Formula; Symmetry; System; Method; Mean lattice thermal conductivity κ_L at 300 K (BTE, machine learning potential) [W/(m·K)]; κ_L along the highest-κ_L direction (BTE, MLIP, 300 K) [W/(m·K)]; Boltzmann-transport lattice thermal conductivity κ_l along the poorest-conducting direction at 300 K from a machine-learned force field [W/(m·K)]; κ_ph anisotropy ratio (max/min, 300 K, MLFF + BTE); MLIP-BTE average κ_lat at 300 K with no isotope scattering [W/(m·K)]; MLIP-BTE average phonon linewidth normalized by frequency at 300 K [%]
Cu3Pd2PtO6; Pmmm; temperature: 300; Boltzmann equation in PET-OMat, on a structure that the potential relaxed and DFT didn't; 27.25; 35.58; 22.05; 1.61; 28.52; 0.93
Mg3NiO4; P4/mmm; temperature: 300, grain: 20; Boltzmann equation in PET-OMat, on a structure that the potential relaxed and DFT didn't; 24.88; 26.00; 22.64; 1.15; 26.10; 1.17
yttrium tungstate; No. 2; temperature: 300; Boltzmann equation in PET-MAD, on a structure that the potential relaxed and DFT didn't; 1.46; 1.69; 1.29; 1.31; 1.46; 3.40
Be2PH; No. 6; temperature: 300, grain: 20; Boltzmann equation in PET-MAD, on a structure that the potential relaxed and DFT didn't; 29.44; 37.39; 21.91; 1.71; 29.46; 0.89
GdYO2H2; No. 160; temperature: 300; Boltzmann equation in PET-OMat, on a structure that the potential relaxed and DFT didn't; 15.15; 15.82; 13.82; 1.14; 15.33; 1.59
KTlAl2O4; Pbca; temperature: 300; Boltzmann equation in PET-MAD, on a structure that the potential relaxed and DFT didn't; 1.62; 1.82; 1.38; 1.32; 1.63; 4.33
CuRhO2; No. 166; temperature: 300; Boltzmann equation in PET-MAD, on a structure that the potential relaxed and DFT didn't; 52.55; 54.04; 51.80; 1.04; 53.82; 2.19
TlLa2VW2O12; No. 2; temperature: 300; Boltzmann equation in PET-MAD, on a structure that the potential relaxed and DFT didn't; 0.77; 1.02; 0.54; 1.88; 0.77; 5.01